Relaxed structures from a DFT study of Ru on Ga's site in GaAs (F-43m)

They can include metastable forms and reference structures, such as a clean host or a free molecule. Learned potentials proposed many of the starting structures, and made any amorphous part.

A periodic cell (As128Ga127Ru, charge -1), relaxed in HSE06:
256
Lattice="-11.3671 11.3671 11.3671 11.3671 -11.3671 11.3671 11.3671 11.3671 -11.3671" pbc="T T T"
As 12.63 10.091 -10.091
Ga 11.373 8.581 -8.581
Ga 8.593 11.422 -8.537
As 7.114 7.105 -7.105
As 12.775 7.133 -7.133
As 9.951 9.952 -7.101
As 7.12 12.795 -7.104
Ga 5.686 5.686 -5.686
Ga 11.369 5.699 -5.699
Ga 8.535 8.531 -5.687
Ga 14.203 8.529 -5.695
Ga 5.697 11.37 -5.688
As 7.091 4.257 -4.257
As 12.79 4.27 -4.27
As 4.26 7.098 -4.261
As 9.945 7.101 -4.261
As 7.107 9.943 -4.261
As 12.785 9.946 -4.262
As 4.27 12.785 -4.265
Ga 5.655 2.838 -2.837
Ga 11.371 2.845 -2.845
Ga 17.099 2.822 -2.822
Ga 2.836 5.672 -2.838
Ga 8.52 5.678 -2.843
Ga 14.221 5.676 -2.842
Ga 5.682 8.522 -2.843
Ga 11.37 8.52 -2.843
Ga 2.844 11.367 -2.845
Ga 8.527 11.366 -2.84
Ga 5.682 14.208 -2.834
Ga 2.843 17.039 -2.843
As 7.085 1.419 -1.419
As 12.796 1.422 -1.422
As 18.543 1.406 -1.406
As 4.218 4.232 -1.406
As 9.943 4.258 -1.422
As 15.652 4.253 -1.424
As 7.092 7.092 -1.42
As 12.794 7.097 -1.422
As 4.262 9.946 -1.422
As 9.945 9.94 -1.42
As 7.107 12.788 -1.418
As 4.261 15.624 -1.416
Ga 5.649 0 0
Ga 11.372 0 0
Ga 17.097 0 0
Ru 22.445 0 0
Ga 2.753 2.784 -0.004
Ga 8.514 2.835 -0.006
Ga 14.227 2.836 -0.002
Ga 0.001 5.682 0.01
Ga 5.658 5.663 -0.007
Ga 11.37 5.675 -0.003
Ga 2.837 8.526 -0.003
Ga 8.52 8.516 -0.003
Ga 5.683 11.367 0
Ga 11.364 11.367 0
Ga 2.837 14.208 0.004
Ga 5.658 17.071 0.007
Ga 2.753 19.95 0.005
As 7.085 -1.419 1.419
As 12.796 -1.423 1.423
As 18.543 -1.406 1.406
As 4.233 1.422 1.423
As 9.939 1.409 1.41
As 15.653 1.416 1.416
As 1.418 4.278 1.445
As 7.091 4.254 1.414
As 12.796 4.253 1.413
As -1.422 7.111 1.426
As 4.261 7.11 1.417
As 9.945 7.096 1.415
As 1.42 9.948 1.423
As 7.107 9.946 1.418
As 12.787 9.944 1.419
As -1.422 12.787 1.427
As 4.262 12.788 1.423
As 1.418 15.63 1.421
As -1.416 18.469 1.415
As 4.218 18.502 1.407
As -1.275 1.531 1.531
Ga 5.655 -2.838 2.838
Ga 11.371 -2.845 2.845
Ga 17.099 -2.822 2.822
Ga 2.753 -0.005 2.784
Ga 8.514 -0.006 2.836
Ga 14.227 -0.003 2.836
Ga 5.664 2.833 2.834
Ga 11.372 2.818 2.818
Ga 17.063 2.845 2.845
Ga 2.843 5.695 2.843
Ga 8.518 5.672 2.828
Ga 14.214 5.679 2.835
Ga -0.002 8.53 2.849
Ga 5.682 8.526 2.835
Ga 11.365 8.519 2.838
Ga 2.844 11.367 2.846
Ga 8.527 11.368 2.841
Ga 0.003 14.21 2.847
Ga 5.682 14.212 2.844
Ga -2.832 17.054 2.837
Ga 2.836 17.062 2.839
Ga -2.848 5.702 2.856
Ga -2.847 11.37 2.851
Ga 0.001 2.966 2.967
As 4.218 -1.406 4.232
As 9.939 4.224 4.225
As 7.097 7.096 4.248
As 7.091 -4.257 4.257
As 12.79 -4.27 4.271
As 9.943 -1.422 4.258
As 15.652 -1.424 4.253
As 1.418 1.444 4.279
As 7.091 1.414 4.254
As 12.796 1.413 4.253
As -1.443 4.349 4.35
As 4.257 4.263 4.264
As 15.634 4.262 4.262
As -4.271 7.119 4.271
As 1.423 7.116 4.274
As 12.79 7.093 4.251
As 4.27 9.949 4.265
As 9.945 9.941 4.256
As -1.422 9.952 4.271
As -4.275 12.787 4.275
As 1.427 12.789 4.271
As 7.107 12.791 4.262
As -1.422 15.629 4.266
As 4.259 15.636 4.261
Ga 11.369 5.629 5.63
Ga 5.685 -5.686 5.686
Ga 11.369 -5.699 5.7
Ga 8.52 -2.843 5.679
Ga 14.221 -2.842 5.676
Ga 0.001 0.009 5.682
Ga 5.658 -0.007 5.663
Ga 11.37 -0.004 5.676
Ga 2.843 2.843 5.696
Ga 8.518 2.828 5.672
Ga 14.214 2.834 5.679
Ga -2.848 2.855 5.702
Ga -5.687 5.688 5.688
Ga 0.002 5.737 5.738
Ga 5.68 5.679 5.68
Ga -2.849 8.539 5.695
Ga 2.847 8.533 5.689
Ga 8.519 8.512 5.665
Ga 0.003 11.371 5.692
Ga 5.697 11.364 5.689
Ga 11.368 11.358 5.685
Ga -2.847 14.21 5.689
Ga 2.854 14.209 5.692
As 9.924 7.018 7.018
As 7.114 -7.105 7.105
As 12.775 -7.133 7.133
As 4.259 -4.261 7.098
As 9.945 -4.262 7.102
As 7.092 -1.42 7.092
As 12.794 -1.422 7.097
As -1.422 1.425 7.111
As 4.261 1.416 7.11
As 9.945 1.415 7.097
As 7.096 4.247 7.096
As -4.271 4.271 7.12
As 1.423 4.274 7.117
As 12.79 4.251 7.094
As -1.428 7.143 7.143
As 4.266 7.105 7.106
As 15.624 7.104 7.104
As 7.12 9.939 7.104
As 12.785 9.923 7.089
As -4.276 9.953 7.113
As 1.429 9.954 7.114
As -1.424 12.789 7.11
As 4.285 12.791 7.115
Ga 11.368 8.401 8.401
Ga 8.535 -5.687 8.531
Ga 5.682 -2.843 8.522
Ga 11.37 -2.843 8.521
Ga 2.837 -0.004 8.526
Ga 8.52 -0.004 8.517
Ga -0.002 2.848 8.53
Ga 5.682 2.834 8.526
Ga 11.365 2.837 8.519
Ga -2.849 5.695 8.54
Ga 2.847 5.688 8.533
Ga 8.519 5.665 8.512
Ga -5.703 8.534 8.534
Ga 0.004 8.549 8.549
Ga 5.696 8.522 8.522
Ga 8.593 11.312 8.538
Ga -2.853 11.373 8.532
Ga 2.86 11.37 8.531
Ga 11.373 -8.581 8.581
As 10.092 9.836 9.837
As 7.107 -4.261 9.944
As 12.785 -4.263 9.946
As 4.262 -1.422 9.947
As 9.945 -1.42 9.94
As 1.42 1.423 9.948
As 7.107 1.418 9.947
As 12.787 1.419 9.944
As 4.27 4.265 9.949
As 9.945 4.256 9.942
As 7.12 7.104 9.939
As 12.785 7.089 9.923
As -7.134 9.945 9.945
As 9.951 -7.102 9.952
As -1.422 4.271 9.952
As -4.276 7.113 9.954
As 1.429 7.114 9.955
As -1.428 9.958 9.958
As 4.286 9.951 9.952
As 12.63 -10.091 10.091
Ga 8.593 8.537 11.312
Ga 8.593 -8.537 11.422
Ga 5.697 -5.688 11.371
Ga 2.844 -2.846 11.367
Ga 8.527 -2.84 11.367
Ga 5.683 0 11.367
Ga 11.364 0 11.367
Ga 2.844 2.845 11.368
Ga 8.527 2.84 11.368
Ga -2.848 2.851 11.371
Ga 0.003 5.691 11.371
Ga 5.697 5.688 11.364
Ga 11.368 5.685 11.358
Ga -2.853 8.532 11.374
Ga 2.86 8.531 11.37
As 7.12 -7.104 12.796
As 4.27 -4.265 12.786
As 7.107 -1.418 12.788
As -1.422 1.427 12.788
As 4.262 1.422 12.788
As -4.275 4.275 12.787
As 1.427 4.27 12.79
As 7.107 4.261 12.791
As -1.424 7.109 12.79
As 4.285 7.114 12.791
Ga 5.682 -2.834 14.209
Ga 2.837 0.003 14.209
Ga 0.003 2.846 14.21
Ga 5.682 2.843 14.213
Ga -2.847 5.689 14.211
Ga 2.854 5.691 14.21
As 4.261 -1.417 15.625
As 1.418 1.421 15.63
As -1.422 4.266 15.629
As 4.26 4.261 15.636
Ga 2.843 -2.843 17.039
Ga 5.658 0.007 17.071
Ga -2.833 2.836 17.055
Ga 2.836 2.838 17.062
As -1.416 1.415 18.469
As 4.218 1.406 18.503
Ga 2.753 0.005 19.95

A periodic cell (As128Ga127Ru, charge -1, net moment 2 μB), relaxed in HSE06:
256
Lattice="-11.3671 11.3671 11.3671 11.3671 -11.3671 11.3671 11.3671 11.3671 -11.3671" pbc="T T T"
Ga 11.362 8.57 -8.57
Ga 8.517 11.395 -8.514
As 7.106 7.107 -7.107
As 12.777 7.128 -7.128
As 9.936 9.952 -7.107
As 7.084 12.793 -7.083
Ga 5.687 5.688 -5.687
Ga 11.371 5.697 -5.697
Ga 8.529 8.53 -5.687
Ga 5.672 11.371 -5.672
As 7.111 4.267 -4.267
As 12.788 4.27 -4.269
As 4.264 7.108 -4.265
As 9.949 7.107 -4.265
As 7.103 9.948 -4.262
As 4.253 12.789 -4.252
Ga 5.687 2.849 -2.848
Ga 11.369 2.845 -2.845
Ga 17.069 2.829 -2.829
Ga 2.847 5.683 -2.844
Ga 8.53 5.687 -2.844
Ga 14.214 5.682 -2.843
Ga 5.685 8.528 -2.842
Ga 11.371 8.527 -2.845
Ga 2.836 11.367 -2.836
Ga 8.525 11.37 -2.844
Ga 5.68 14.212 -2.836
Ga 2.836 17.055 -2.837
As 1.461 1.38 -1.38
As 7.101 1.422 -1.422
As 12.79 1.423 -1.423
As 18.494 1.411 -1.411
As 4.283 4.282 -1.426
As 9.947 4.263 -1.421
As 15.636 4.259 -1.422
As 1.419 7.099 -1.42
As 7.114 7.113 -1.422
As 12.79 7.103 -1.422
As 4.261 9.945 -1.419
As 9.949 9.949 -1.422
As 1.418 12.79 -1.417
As 7.104 12.788 -1.419
As 4.259 15.632 -1.418
Ga 5.672 0.002 -0.002
Ga 11.368 0.001 -0.001
Ga 17.065 -0.003 0.004
Ga 2.852 2.849 -0.027
Ga 8.523 2.841 -0.002
Ga 14.214 2.841 0.001
Ga 0.003 5.668 0.004
Ga 5.694 5.694 -0.004
Ga 11.368 5.684 0
Ga 2.84 8.521 -0.001
Ga 8.531 8.531 0.001
Ga -0.001 11.365 -0.001
Ga 5.683 11.367 0.002
Ga 2.84 14.212 0.004
As 1.33 -1.328 1.329
As 7.099 -1.42 1.42
As 12.789 -1.421 1.421
As 18.485 -1.421 1.421
As 4.259 1.431 1.416
As 9.944 1.417 1.418
As 15.634 1.42 1.42
As 1.42 4.248 1.421
As 7.104 4.263 1.42
As 12.789 4.262 1.421
As -1.421 7.099 1.42
As 4.261 7.102 1.421
As 9.948 7.105 1.422
As 1.42 9.944 1.421
As 7.105 9.947 1.423
As -1.418 12.79 1.418
As 4.263 12.789 1.424
As 1.419 15.635 1.42
As -1.382 1.381 1.461
Ga 5.671 -2.839 2.839
Ga 11.368 -2.843 2.844
Ga 17.06 -2.834 2.834
Ga 2.798 0.005 2.799
Ga 8.522 -0.004 2.841
Ga 14.213 0.001 2.841
Ga 5.679 2.838 2.837
Ga 11.367 2.836 2.837
Ga 17.05 2.845 2.848
Ga -2.845 5.683 2.848
Ga 2.833 5.674 2.834
Ga 8.524 5.682 2.84
Ga 14.207 5.686 2.844
Ga -0.002 8.521 2.841
Ga 5.68 8.523 2.841
Ga 11.365 8.527 2.847
Ga -2.836 11.367 2.837
Ga 2.843 11.366 2.843
Ga 8.525 11.367 2.848
Ga 0.004 14.212 2.841
Ga 5.685 14.21 2.847
Ga -2.838 17.055 2.837
Ga 2.838 17.063 2.839
Ga -0.028 2.849 2.853
As 4.239 -1.41 4.24
As 7.098 -4.261 4.261
As 12.787 -4.266 4.266
As 9.945 -1.424 4.264
As 15.631 -1.421 4.262
As 1.415 1.43 4.26
As 7.102 1.418 4.26
As 12.788 1.419 4.262
As -1.426 4.282 4.283
As 4.259 4.26 4.26
As 9.944 4.252 4.254
As 15.626 4.265 4.265
As -4.266 7.108 4.265
As 1.42 7.102 4.262
As 7.101 7.102 4.26
As 12.787 7.105 4.265
As -1.42 9.945 4.262
As 4.265 9.947 4.266
As 9.946 9.947 4.268
As -4.253 12.789 4.254
As 1.423 12.789 4.264
As 7.107 12.79 4.27
As -1.419 15.632 4.26
As 4.26 15.636 4.261
Ga 5.686 -5.687 5.687
Ga 11.37 -5.692 5.692
Ga 2.838 -2.838 5.671
Ga 8.523 -2.847 5.685
Ga 14.21 -2.84 5.681
Ga -0.003 0.002 5.672
Ga 5.67 -0.004 5.67
Ga 11.367 -0.002 5.684
Ga -2.849 2.849 5.687
Ga 2.836 2.838 5.68
Ga 8.522 2.836 5.681
Ga 14.206 2.842 5.686
Ga -5.688 5.688 5.688
Ga -0.004 5.694 5.695
Ga 5.679 5.68 5.68
Ga 11.363 5.672 5.673
Ga -2.843 8.528 5.686
Ga 2.84 8.523 5.681
Ga 8.522 8.52 5.684
Ga -5.673 11.371 5.673
Ga 0.001 11.367 5.684
Ga 5.69 11.363 5.691
Ga -2.837 14.212 5.681
Ga 2.846 14.21 5.685
As 7.108 -7.109 7.109
As 12.79 -7.113 7.114
As 4.26 -4.261 7.098
As 9.944 -4.27 7.108
As 1.419 -1.42 7.099
As 7.097 -1.422 7.098
As 12.787 -1.423 7.106
As -1.423 1.422 7.102
As 4.259 1.418 7.102
As 9.945 1.419 7.105
As -4.268 4.267 7.112
As 1.419 4.263 7.105
As 7.099 4.256 7.1
As 12.786 4.262 7.104
As -7.108 7.107 7.107
As -1.423 7.113 7.115
As 4.259 7.102 7.102
As 9.941 7.084 7.085
As -4.263 9.948 7.104
As 1.422 9.947 7.106
As 7.112 9.943 7.113
As -7.084 12.793 7.085
As -1.42 12.788 7.104
As 4.269 12.79 7.108
Ga 8.537 -5.703 8.538
Ga 5.685 -2.847 8.524
Ga 11.367 -2.848 8.526
Ga 2.84 -0.004 8.522
Ga 8.521 -0.003 8.522
Ga -0.003 2.841 8.523
Ga 5.68 2.836 8.523
Ga 11.364 2.844 8.526
Ga -2.845 5.686 8.531
Ga 2.839 5.681 8.525
Ga 8.518 5.68 8.519
Ga -5.688 8.53 8.53
Ga 0 8.531 8.531
Ga 5.683 8.52 8.523
Ga 11.339 8.515 8.518
Ga -8.515 11.394 8.518
Ga -2.844 11.37 8.526
Ga 2.847 11.367 8.526
Ga 11.406 -8.563 8.563
Ga 8.56 11.327 8.562
As 7.107 -4.27 9.945
As 4.263 -1.424 9.945
As 9.944 -1.424 9.945
As 1.418 1.417 9.945
As 7.104 1.419 9.946
As -1.422 4.263 9.948
As 4.253 4.252 9.945
As 9.944 4.265 9.945
As -4.265 7.107 9.949
As 1.421 7.105 9.948
As 7.084 7.084 9.941
As 12.782 7.108 9.937
As -1.423 9.949 9.95
As 4.267 9.947 9.947
As -7.108 9.951 9.937
As 9.955 -7.128 9.956
As 9.985 9.907 9.986
Ru 11.323 -11.324 11.324
Ga 8.517 8.515 11.34
Ga 8.561 -8.562 11.407
Ga 5.691 -5.691 11.371
Ga 2.843 -2.843 11.369
Ga 8.525 -2.848 11.368
Ga -0.001 0.001 11.369
Ga 5.683 -0.002 11.368
Ga -2.846 2.845 11.37
Ga 2.836 2.836 11.368
Ga 8.525 2.844 11.365
Ga -5.698 5.697 11.371
Ga 0 5.683 11.369
Ga 5.672 5.672 11.364
Ga 11.364 5.695 11.365
Ga -2.845 8.527 11.372
Ga 2.846 8.526 11.366
Ga -8.569 8.569 11.362
As 7.112 -7.113 12.791
As 4.265 -4.266 12.788
As 1.42 -1.421 12.79
As 7.105 -1.423 12.788
As -1.423 1.423 12.791
As 4.261 1.419 12.789
As -4.27 4.269 12.789
As 1.42 4.261 12.79
As 7.103 4.262 12.787
As -7.128 7.128 12.778
As -1.422 7.103 12.791
As 4.264 7.105 12.788
As 9.936 7.108 12.783
Ga 5.68 -2.84 14.211
Ga 2.84 0.001 14.214
Ga 0 2.841 14.215
Ga 5.685 2.842 14.207
Ga -2.844 5.682 14.214
Ga 2.843 5.686 14.208
As 4.261 -1.421 15.632
As 1.419 1.42 15.635
As -1.423 4.259 15.637
As 4.264 4.265 15.627
Ga 2.833 -2.834 17.061
Ga 0.003 -0.003 17.066
Ga -2.83 2.829 17.07
Ga 2.847 2.844 17.051
As 1.42 -1.421 18.486
As -1.412 1.411 18.495

A periodic cell (As128Ga127Ru, charge -1, net moment 2 μB), relaxed in HSE06:
256
Lattice="-11.3671 11.3671 11.3671 11.3671 -11.3671 11.3671 11.3671 11.3671 -11.3671" pbc="T T T"
As 9.953 9.953 -7.153
Ga 5.687 5.688 -5.687
Ga 8.539 8.54 -5.716
As 7.11 4.267 -4.266
As 12.786 4.266 -4.268
As 4.266 7.11 -4.266
As 9.948 7.113 -4.279
As 7.113 9.948 -4.279
As 4.266 12.787 -4.268
Ga 8.532 5.693 -2.851
Ga 5.693 8.532 -2.851
Ga 11.368 8.531 -2.855
Ga 8.53 11.369 -2.855
Ga 5.688 2.848 -2.843
Ga 11.368 2.846 -2.843
Ga 17.047 2.839 -2.836
Ga 2.848 5.689 -2.843
Ga 14.206 5.687 -2.845
Ga 2.845 11.368 -2.843
Ga 5.687 14.206 -2.845
Ga 2.839 17.048 -2.836
As 7.107 1.424 -1.42
As 12.787 1.424 -1.419
As 18.463 1.429 -1.415
As 4.294 4.295 -1.426
As 9.948 4.27 -1.424
As 15.623 4.269 -1.421
As 1.423 7.108 -1.42
As 7.12 7.121 -1.425
As 12.784 7.111 -1.425
As 4.27 9.948 -1.424
As 9.951 9.951 -1.428
As 1.423 12.787 -1.42
As 7.111 12.785 -1.425
As 4.269 15.624 -1.421
As 1.429 18.464 -1.415
As 1.426 1.428 -1.313
Ru -0.001 0 0.001
Ga 5.682 0 0.001
Ga 11.367 0 0
Ga 17.051 0 0
Ga 8.526 2.847 -0.002
Ga 14.207 2.847 0.003
Ga 2.877 2.877 -0.011
Ga -0.001 5.683 0
Ga 5.704 5.704 -0.001
Ga 11.367 5.691 0.001
Ga 2.847 8.527 -0.002
Ga 8.535 8.536 0
Ga -0.001 11.367 0.001
Ga 5.69 11.367 0
Ga 2.847 14.207 0.003
Ga -0.001 17.051 0
As 4.27 1.429 1.416
As 9.946 1.424 1.42
As 15.626 1.424 1.421
As 1.429 4.271 1.416
As 7.11 4.269 1.422
As 12.785 4.27 1.425
As 4.269 7.11 1.422
As 9.949 7.111 1.426
As 1.423 9.947 1.42
As 7.111 9.949 1.426
As 4.269 12.786 1.425
As 1.423 15.627 1.421
Ga 11.368 -2.846 2.844
Ga 2.822 -0.029 2.781
Ga 8.525 -0.002 2.839
Ga 14.208 0.001 2.839
Ga 19.912 0.028 2.78
Ga -0.029 2.822 2.78
Ga 5.686 2.839 2.837
Ga 11.365 2.846 2.844
Ga 17.045 2.848 2.844
Ga 2.839 5.686 2.837
Ga 8.527 5.687 2.846
Ga -0.002 8.526 2.84
Ga 5.687 8.528 2.846
Ga 2.845 11.366 2.844
Ga 0.001 14.208 2.84
Ga 2.848 17.045 2.844
Ga 0.028 19.912 2.78
Ga 14.201 5.693 2.852
Ga 11.364 8.531 2.856
Ga 8.53 11.365 2.856
Ga 5.693 14.202 2.852
As 4.257 -1.42 4.244
As 1.413 1.414 4.214
As 18.477 1.419 4.243
As -1.42 4.257 4.244
As 1.419 18.477 4.244
As 7.11 -4.267 4.267
As 12.786 -4.266 4.269
As 9.947 -1.421 4.262
As 15.627 -1.42 4.261
As 7.106 1.42 4.261
As 12.786 1.421 4.262
As 4.261 4.262 4.255
As 9.947 4.266 4.269
As 15.623 4.267 4.267
As -4.268 7.11 4.267
As 1.419 7.107 4.261
As 7.106 7.106 4.269
As 12.785 7.113 4.28
As -1.422 9.948 4.262
As 4.266 9.947 4.269
As 9.949 9.949 4.283
As -4.267 12.787 4.269
As 1.421 12.787 4.262
As 7.113 12.786 4.28
As -1.421 15.627 4.261
As 4.266 15.624 4.267
Ga -0.001 0 5.646
Ga 5.687 -5.688 5.688
Ga 11.372 -5.69 5.698
Ga 2.842 -2.843 5.667
Ga 8.528 -2.843 5.685
Ga 14.209 -2.839 5.683
Ga 5.676 -0.005 5.671
Ga 11.367 0 5.684
Ga 17.057 0.005 5.67
Ga -2.843 2.843 5.667
Ga 2.827 2.827 5.651
Ga 8.524 2.839 5.683
Ga 14.206 2.843 5.685
Ga -5.688 5.688 5.688
Ga -0.006 5.677 5.671
Ga 5.679 5.679 5.68
Ga 11.361 5.69 5.698
Ga -2.843 8.528 5.685
Ga 2.838 8.524 5.683
Ga 8.524 8.524 5.701
Ga -5.691 11.372 5.698
Ga -0.001 11.367 5.684
Ga 5.69 11.362 5.697
Ga -2.84 14.21 5.683
Ga 2.842 14.206 5.685
Ga 0.005 17.057 5.671
As 7.105 -7.105 7.113
As 12.786 -7.11 7.124
As 4.26 -4.261 7.099
As 9.947 -4.26 7.107
As 1.417 -1.418 7.085
As 7.1 -1.42 7.099
As 12.788 -1.419 7.106
As -1.418 1.418 7.085
As 4.253 1.419 7.088
As 9.945 1.419 7.106
As -4.261 4.261 7.099
As 1.418 4.254 7.088
As 7.1 4.257 7.101
As 12.786 4.26 7.107
As -7.106 7.105 7.113
As -1.42 7.101 7.099
As 4.256 7.1 7.101
As 9.947 7.11 7.124
As -4.261 9.947 7.107
As 1.419 9.946 7.106
As 7.109 9.948 7.124
As -7.111 12.786 7.125
As -1.42 12.788 7.106
As 4.259 12.787 7.107
Ga 8.527 -5.681 8.531
Ga 5.679 -2.839 8.522
Ga 11.368 -2.841 8.529
Ga 2.835 -0.002 8.512
Ga 8.521 -0.001 8.524
Ga -0.003 2.836 8.512
Ga 5.673 2.835 8.516
Ga 11.365 2.841 8.529
Ga -2.84 5.68 8.522
Ga 2.834 5.674 8.516
Ga 8.518 5.678 8.524
Ga -5.682 8.528 8.531
Ga -0.002 8.521 8.524
Ga 5.678 8.519 8.524
Ga -2.842 11.369 8.529
Ga 2.841 11.365 8.529
Ga 11.395 -8.545 8.588
Ga 11.338 8.545 8.588
Ga 8.544 11.338 8.587
Ga -8.546 11.396 8.588
As 7.097 -4.257 9.946
As 4.255 -1.418 9.942
As 9.943 -1.42 9.948
As 1.415 1.416 9.939
As 7.096 1.419 9.944
As 4.246 4.246 9.942
As -1.418 4.256 9.942
As 9.943 4.26 9.947
As -4.257 7.098 9.946
As 1.418 7.097 9.944
As 7.072 7.072 9.941
As -1.421 9.943 9.948
As 4.259 9.943 9.947
As 9.937 -7.096 9.952
As -7.097 9.938 9.952
As 9.939 9.94 10.054
Ga 8.489 -8.49 11.379
Ga 5.662 -5.663 11.369
Ga 2.831 -2.831 11.368
Ga 8.519 -2.84 11.37
Ga -0.001 0 11.368
Ga 5.675 0 11.368
Ga -2.832 2.831 11.368
Ga 2.831 2.831 11.368
Ga 8.519 2.84 11.365
Ga -5.664 5.663 11.369
Ga -0.001 5.676 11.368
Ga 5.662 5.663 11.366
Ga -8.49 8.49 11.379
Ga -2.841 8.52 11.37
Ga 2.84 8.52 11.365
Ga 8.489 8.49 11.356
As 9.94 -9.94 12.681
As -9.94 9.94 12.682
As 7.072 -7.072 12.794
As 9.943 -4.26 12.788
As 4.246 -4.246 12.793
As 1.415 -1.416 12.796
As 7.096 -1.419 12.792
As -1.416 1.416 12.796
As 4.255 1.418 12.794
As 9.943 1.42 12.788
As -4.247 4.246 12.793
As 1.417 4.256 12.794
As 7.097 4.257 12.789
As -7.073 7.072 12.794
As -1.419 7.097 12.792
As 4.256 7.098 12.789
As 9.937 7.097 12.783
As -4.26 9.943 12.788
As 1.42 9.943 12.788
As 7.096 9.938 12.783
Ga 8.518 -5.678 14.211
Ga 5.673 -2.835 14.219
Ga 2.835 0.002 14.223
Ga 8.521 0.001 14.211
Ga 0.001 2.836 14.223
Ga 5.679 2.839 14.213
Ga -2.835 5.674 14.219
Ga 2.839 5.68 14.213
Ga 8.527 5.681 14.204
Ga -5.679 8.519 14.211
Ga 5.68 8.528 14.204
As 4.253 -1.419 15.647
As -1.419 4.254 15.647
As 4.26 4.261 15.637
As 7.105 7.105 15.622
As 1.417 1.418 15.65
Ga 2.827 -2.827 17.084
Ga -0.001 0 17.089
Ga -2.828 2.827 17.084
Ga 2.842 2.843 17.068
As 1.413 -1.414 18.521
As -1.414 1.414 18.521
